Relaxed structures from a DFT study of interstitial O near the interface of Si2N2O on Si(001)

They can include metastable forms and reference structures, such as a clean host or a free molecule. Learned potentials proposed many of the starting structures, and made any amorphous part.

A periodic cell (H16N100O51Si322, charge -2), relaxed in HSE06:
489
Lattice="11.5491 11.5491 0 -11.5491 11.5491 0 -0.0578 0.2343 28.0609" pbc="T T T"
N -0.218 0.242 0.092
O -4.27 7.526 0.077
O 7.405 7.471 0.138
N -0.194 11.769 0.187
N 3.515 14.886 0.371
N -8.001 14.93 0.525
Si -4.971 11.506 0.706
Si 6.546 11.502 0.659
Si -2.025 15.465 0.75
Si -2.025 3.868 0.758
Si -5.723 7.685 0.832
Si -10.187 11.941 0.849
Si 5.935 7.644 0.875
Si 9.723 11.661 0.922
Si 1.4 11.895 0.915
Si 1.36 19.333 0.902
Si -1.034 7.81 1.005
Si 1.415 7.836 0.958
Si -1.818 11.647 1
Si -6.396 15.281 1.024
Si 5.108 15.252 0.951
Si -1.066 19.361 1.026
Si 2.095 15.588 1.14
Si 2.106 4.04 1.29
Si -9.649 9.847 2.009
Si -1.893 5.865 2.082
Si -5.586 9.665 2.115
Si 5.978 9.665 2.1
Si 1.907 9.847 2.11
Si 5.819 13.359 2.124
Si -1.909 17.423 2.111
Si 5.621 5.751 2.24
Si -5.702 13.363 2.157
Si 5.575 17.295 2.171
Si -1.775 21.256 2.24
Si -2.018 2.031 2.272
Si -1.773 9.672 2.265
Si -1.993 13.611 2.272
Si 1.951 6.037 2.425
Si 1.687 13.657 2.42
Si 1.935 17.55 2.363
Si 1.682 2.07 2.459
Si -3.896 5.83 3.424
Si -7.656 9.778 3.376
Si 3.924 9.773 3.405
Si -7.726 13.45 3.507
Si 3.816 13.471 3.494
Si -3.879 17.379 3.483
Si -0.062 5.798 3.621
Si -3.751 9.617 3.575
Si 7.804 9.638 3.567
Si -3.89 13.538 3.621
Si 7.63 13.53 3.605
Si -0.054 17.334 3.608
Si 0.108 21.314 3.603
Si 3.854 5.959 3.735
Si 0.091 9.764 3.653
Si 3.833 17.491 3.694
Si -0.19 2.035 3.766
Si -0.167 13.6 3.76
Si -3.872 3.949 4.881
Si -3.856 7.703 4.913
Si -0.01 7.777 4.942
Si -7.68 7.912 4.912
Si -7.71 11.592 4.908
Si -3.834 11.576 4.925
Si 3.842 11.607 4.904
Si 7.703 11.583 4.926
Si -7.705 15.433 4.872
Si 3.843 15.439 4.867
Si -3.86 15.492 4.916
Si -3.846 19.278 4.924
Si -0.001 19.332 4.911
Si -0.029 0.073 5.026
Si 3.888 7.922 4.951
Si -0.03 11.639 5.037
Si -0.062 3.954 5.053
Si -0.056 15.507 5.059
Si 5.754 15.492 6.243
Si -2.003 3.944 6.329
Si 1.938 3.896 6.273
Si -5.774 7.807 6.293
Si -1.943 7.755 6.308
Si 1.933 7.794 6.287
Si 5.791 7.819 6.318
Si -9.617 11.621 6.307
Si -5.779 11.607 6.264
Si 1.936 11.625 6.308
Si 5.766 11.617 6.271
Si 9.586 11.597 6.342
Si 1.943 15.447 6.276
Si -5.797 15.487 6.254
Si -1.991 15.493 6.347
Si -1.927 19.313 6.3
Si 1.932 19.342 6.272
Si -1.963 11.601 6.352
Si 1.946 5.828 7.615
Si 5.744 5.845 7.637
Si -5.781 13.559 7.612
Si 5.769 13.568 7.612
Si 1.945 17.381 7.611
Si 5.739 17.394 7.631
Si -1.959 5.84 7.688
Si -9.645 9.7 7.662
Si -5.779 9.722 7.666
Si -1.968 9.679 7.693
Si 1.904 9.705 7.668
Si 5.771 9.735 7.681
Si 9.585 9.683 7.692
Si -9.622 13.549 7.655
Si -1.961 13.551 7.674
Si 1.931 13.551 7.658
Si 9.585 13.552 7.662
Si -1.953 17.4 7.69
Si -0.017 2.003 8.993
Si -3.896 5.83 9.02
Si 0.013 5.798 8.979
Si 3.83 5.82 9.012
Si -7.713 9.713 9.019
Si -0.017 9.692 9.025
Si 3.834 9.72 9.026
Si -0.012 13.55 9
Si -7.696 13.571 8.993
Si -3.887 13.558 9.014
Si 3.855 13.575 8.997
Si 7.663 13.558 9.013
Si 0.016 17.349 8.98
Si -3.893 17.385 9.024
Si 3.829 17.367 9.01
Si -0.015 21.241 9.024
Si -3.888 9.723 9.054
Si 7.668 9.729 9.059
Si 0.005 7.72 10.316
Si -3.901 7.761 10.343
Si 3.828 7.757 10.329
Si 7.649 7.768 10.349
Si 0.006 19.268 10.317
Si 3.83 19.301 10.327
Si -0.019 0.095 10.361
Si -0.006 3.899 10.395
Si -0.017 11.643 10.367
Si -7.708 11.673 10.362
Si -3.885 11.668 10.404
Si 3.839 11.679 10.371
Si 7.663 11.672 10.41
Si -0.004 15.448 10.398
Si -7.729 15.454 10.413
Si -3.884 15.453 10.41
Si 3.819 15.455 10.417
Si 7.662 15.451 10.41
Si -1.939 7.731 11.622
Si -1.936 19.268 11.626
Si -5.818 7.713 11.692
Si 5.728 7.737 11.694
Si 1.917 7.757 11.683
Si -9.636 11.709 11.713
Si -1.936 11.653 11.728
Si 1.912 11.709 11.724
Si 9.614 11.652 11.726
Si 1.917 19.301 11.682
Si -1.939 3.89 11.758
Si 1.894 3.896 11.807
Si -5.815 11.672 11.764
Si 5.729 11.678 11.775
Si -5.812 15.43 11.783
Si -1.938 15.437 11.761
Si 1.894 15.443 11.813
Si 5.735 15.426 11.79
Si -9.646 9.733 12.937
Si -1.925 9.651 12.942
Si 1.901 9.734 12.949
Si -1.932 21.191 12.934
Si -1.988 5.865 13.038
Si -5.834 9.661 12.962
Si 5.694 9.678 12.988
Si 1.917 5.872 13.1
Si -5.793 17.377 13.086
Si -1.977 17.403 13.053
Si 1.917 17.417 13.105
Si 5.748 17.361 13.108
Si -9.663 13.539 13.248
Si -1.898 13.527 13.18
Si 9.652 13.527 13.175
Si -5.826 13.553 13.242
Si 1.883 13.539 13.261
Si 5.717 13.556 13.256
Si -3.877 9.535 14.205
Si 7.666 9.537 14.204
Si -7.759 9.664 14.29
Si 3.765 9.689 14.334
Si -0.005 9.821 14.275
Si -0.01 21.358 14.256
Si -0.074 6.006 14.356
Si -0.06 17.533 14.38
Si -3.875 5.772 14.463
Si 3.865 5.815 14.467
Si -3.822 13.482 14.527
Si 7.728 13.485 14.526
Si -3.879 17.324 14.456
Si 3.846 17.341 14.492
Si -0.035 2.034 14.678
Si -7.759 13.521 14.682
Si 3.78 13.521 14.705
Si -0.039 13.582 14.692
Si -3.895 11.357 15.596
Si 7.655 11.36 15.592
Si -3.95 7.743 15.731
Si 3.761 7.796 15.715
Si -0.04 7.995 15.663
Si -3.967 19.29 15.726
Si 3.77 19.34 15.702
Si -0.033 19.536 15.655
Si -0.022 4.207 15.802
Si -7.737 11.396 15.844
Si -0.009 15.735 15.845
Si -3.743 3.887 15.9
Si 3.78 11.424 15.908
Si -0.121 11.483 15.941
Si -3.746 15.44 15.894
Si -0.121 23.017 15.915
Si 3.833 4.016 16.016
Si 3.789 15.548 16.066
Si -2.004 8.213 16.927
Si -5.711 10.671 16.892
Si 5.83 10.665 16.877
Si -2.01 19.764 16.895
Si -5.906 8.164 17.047
Si 1.832 7.858 17.08
Si 5.631 8.142 17.068
Si 1.844 19.383 17.07
Si 1.821 4.678 17.203
Si -9.697 11.01 17.16
Si -2.192 11.107 17.174
Si 9.359 11.112 17.17
Si -5.662 15.201 17.225
Si 5.866 15.214 17.211
Si -1.821 4.416 17.308
Si 1.809 11.092 17.269
Si -1.833 15.974 17.302
Si 1.788 16.185 17.325
N 1.673 6.29 17.999
N 1.876 9.431 17.982
N 9.082 9.576 18.026
O -2.256 12.542 18.009
O 9.291 12.52 18.029
N 1.681 17.84 18.023
N 1.902 20.948 17.957
N -2.46 9.583 18.057
O 1.591 3.442 18.232
N -5.443 13.714 18.231
N 6.019 13.732 18.222
H -1.487 3.335 18.254
H -1.513 14.897 18.259
O 5.288 7.211 18.417
O -6.241 7.251 18.406
N -9.538 12.125 18.444
Si -1.787 6.567 18.478
O 1.48 15.045 18.48
Si -1.798 18.131 18.451
N 1.903 12.208 18.603
N -5.293 16.207 18.634
N 6.264 16.227 18.61
Si -5.391 12.024 18.73
Si 6.108 12.034 18.695
N -3.296 7.151 19.095
N -3.314 18.7 19.062
Si 1.714 2.132 19.165
Si 5.44 5.936 19.447
Si 1.703 13.753 19.426
Si 5.477 17.52 19.417
Si -3.249 8.841 19.502
Si 8.269 8.846 19.456
N 4.803 11.184 19.542
Si -2.703 13.005 19.488
Si 8.822 12.963 19.517
Si -4.931 14.775 19.502
Si 6.598 14.781 19.478
N -6.676 11.202 19.62
Si -8.23 11.874 19.638
N -0.542 18.591 19.616
Si 1.108 6.479 19.677
N -0.536 6.99 19.659
Si 1.632 9.407 19.692
Si 3.278 11.878 19.709
Si 1.107 18.116 19.681
Si 1.644 21.015 19.671
N 7.426 12.004 19.84
N -8.195 13.583 19.803
H -3.659 6.668 19.91
O 6.779 9.372 19.894
N -4.048 12.018 19.874
N 8.186 14.525 19.923
H -3.697 18.217 19.869
N 4.061 5.086 20.033
O -4.731 9.383 19.962
N 3.335 13.591 19.98
N -3.323 14.56 19.96
N 4.081 16.693 19.999
O 0.064 21.193 20.006
O 0.062 9.595 20.055
N 2.074 7.853 20.327
N 2.097 19.473 20.335
O -1.427 12.733 20.444
N 0.656 2.387 20.457
O 10.002 12.658 20.542
N 2.49 10.602 20.597
N -9.052 10.662 20.573
Si -7.471 14.902 20.594
Si 5.459 9.987 20.708
Si 4.081 14.967 20.659
Si -0.73 19.947 20.694
N 1.313 5.197 20.752
O -5.32 6.503 20.814
Si -0.702 8.335 20.761
Si -6.028 10.03 20.791
O -5.882 14.588 20.815
O 5.664 14.653 20.812
N 1.329 16.882 20.79
O -5.322 17.986 20.835
N 0.788 14.057 20.935
N -2.346 20.339 20.909
N -2.318 8.764 20.959
Si 2.935 5.356 21.316
Si 2.985 17.055 21.256
N 4.697 8.558 21.377
Si 1.32 3.602 21.483
N -6.842 8.628 21.488
Si -0.695 2.053 21.644
Si -4.04 11.883 21.595
Si 7.389 11.863 21.561
Si -0.716 13.63 21.601
O -1.615 3.441 21.746
Si 8.355 14.743 21.658
Si -3.129 14.81 21.674
N 2.999 3.719 21.833
Si 3.067 8.07 21.775
O -1.522 15.056 21.781
Si 1.327 15.465 21.788
Si 3.034 19.741 21.825
N 5.909 11.126 21.942
N 3.041 15.453 21.883
N -5.49 11.139 22.026
H -3.952 4.368 22.082
Si 5.859 7.432 22.107
Si -5.658 7.459 22.115
H -3.889 15.971 22.116
O -0.053 8.127 22.235
O -0.076 19.692 22.157
Si 2.382 10.738 22.276
Si -9.152 10.908 22.253
N 8.551 10.925 22.329
N -2.819 10.977 22.336
N 3.097 6.537 22.492
Si -2.853 9.291 22.497
Si 8.626 9.268 22.451
N -3.492 13.314 22.48
N 7.885 13.274 22.473
N 3.047 18.177 22.525
O 0.498 2.88 22.716
N 7.13 8.443 22.709
O -7.864 11.724 22.691
O 3.537 11.717 22.746
N -4.372 8.459 22.759
O 1.04 11.398 22.841
O -10.359 11.784 22.764
N 2.575 9.209 22.95
N -9.096 9.355 22.947
N -0.97 1.224 23.204
Si 5.068 11.876 23.202
N -0.796 12.983 23.219
Si -6.386 11.878 23.271
H 6.003 14.059 23.341
Si 9.019 12.207 23.377
Si -2.401 12.263 23.41
N 5.108 13.589 23.358
N 0.781 15.808 23.429
N -6.166 6.366 23.456
N 5.353 6.486 23.53
N -6.288 13.569 23.489
H -5.408 14.058 23.452
H -4.75 8.785 23.648
H 6.763 8.773 23.6
Si -0.512 19.593 23.715
Si 0.786 1.47 23.784
Si -0.433 8.102 23.822
O -3.577 5.991 23.888
N -1.795 9.179 23.918
Si 0.811 12.618 23.89
O -3.633 17.601 23.878
N -1.062 18.017 23.94
N -1.862 20.655 23.874
N 1.237 4.985 23.964
Si 3.741 5.998 24.041
N 2.171 13.691 23.969
Si 3.769 17.547 23.994
N -1.012 6.585 24.171
N -9.202 13.833 24.166
Si 3.844 14.173 24.3
Si -7.557 14.214 24.406
N 3.463 15.888 24.449
Si -0.259 16.636 24.419
N 3.789 4.364 24.506
Si -5.011 5.968 24.611
Si 2.266 9.35 24.624
Si 2.032 20.977 24.606
Si 1.862 15.249 24.684
Si -5.047 17.564 24.654
Si 2.114 3.876 24.786
Si -0.09 5.318 24.819
N 5.375 11.384 24.8
Si -2.376 17.456 24.836
N 0.82 19.734 24.809
Si -2.335 5.899 24.89
N 0.905 8.302 24.915
H -10.073 10.726 24.882
H 1.959 10.732 24.888
N -6.174 11.365 24.884
N 8.432 11.523 24.915
N -3.014 11.592 24.919
N -1.684 15.882 25.041
N -1.547 4.386 25.138
H 5.184 10.441 25.111
Si 9.233 10.05 25.249
H -6.442 10.446 25.205
Si -2.342 10.05 25.289
O 6.542 16.047 25.291
O -4.947 16.086 25.328
O 0.57 1.012 25.388
O 0.566 12.21 25.445
N 3.201 18.387 25.397
N 3.155 6.786 25.499
O -5.154 7.167 25.72
O 3.584 9.279 25.654
O -8.26 9.382 25.712
O 6.477 7.185 25.796
N 0.703 17.051 25.841
Si 1.495 18.537 25.842
Si 1.487 7.096 26.035
N 4.119 13.645 25.967
O -3.459 9.181 26.098
Si 5.414 12.546 26.054
Si -6.104 12.555 26.126
N -7.314 13.725 26.113
O -1.03 22.105 26.122
O 8.223 9.178 26.194
N -4.643 13.52 26.189
N 6.857 13.518 26.152
O -2.753 6.611 26.306
O -1.163 10.498 26.327
Si 8.236 12.512 26.345
N 9.748 13.279 26.302
O -2.626 18.188 26.265
N 0.419 5.876 26.436
Si 11.01 12.107 26.431
Si -3.261 12.541 26.395
N -1.722 13.29 26.362
N 1.629 14.776 26.353
Si -1.735 3.408 26.502
N 1.801 3.55 26.47
Si -1.773 14.982 26.482
Si -3.895 7.711 26.588
Si -0.555 12.015 26.56
Si 6.91 15.175 26.633
Si -3.792 19.259 26.638
Si 3.482 19.579 26.616
Si 3.608 7.991 26.659
Si -4.656 15.187 26.66
Si 2.947 13.987 27.153
Si -8.546 14.121 27.224
Si 0.813 15.974 27.257
N -3.143 3.861 27.408
N -3.15 15.42 27.421
N 1.94 19.235 27.371
Si 0.795 4.528 27.452
N 2.077 7.897 27.461
O -6.059 11.661 27.502
O 5.45 11.679 27.451
O 5.829 15.771 27.638
O 4.787 8.042 27.733
O -6.9 8.134 27.703
H -1.523 8.175 27.663
N -0.741 15.556 27.719
O -5.711 15.793 27.685
H -1.51 19.714 27.669
N -0.707 3.818 27.807
O 2.427 12.569 27.815
O -9.158 12.691 27.794
N -3.376 11.843 28.035
N 8.137 11.835 28
